Computed values

## Sr₃GeO (Imma, no. 74)
r2SCAN meta-GGA results
minimum optical phonon frequency ω_min at the Γ point (imaginary modes negative): 11.42 cm^-1

## AgGaSnO₄ (I-4, no. 82)
r²SCAN+D3(BJ) results
minimum optical phonon frequency ω_min at the Γ point (imaginary modes negative): 53.85 cm^-1

## LiSc₂NbO₆ (R3, no. 146)
r2SCAN meta-GGA results
minimum optical phonon frequency ω_min at the Γ point (imaginary modes negative): 167.1 cm^-1
mean high-frequency relative permittivity: 4.292
n_∞ (orientational average): 2.072
optical anisotropy Δn (n_e − n_o): -0.070

## Sr₂HgO₂Cl₂ (C2/m, no. 12), +0.5% biaxial strain parallel to (001)
r2SCAN meta-GGA results
minimum optical phonon frequency ω_min at the Γ point (imaginary modes negative): 36.78 cm^-1
mean high-frequency relative permittivity: 3.309
n_∞ (orientational average): 1.819